Computed values

PBE+D3(BJ) predicts that a N-on-S substitution in MoSTe (P6_3mc, hexagonal) (dopant: N, 25%) has an a-axis lattice constant of 3.284 Å, a c of 12.47 Å, an average nearest-neighbor distance at the 3-coordinate dopant site of 2.043 Å and a lattice volume change on a per-atom basis of -3.905 %.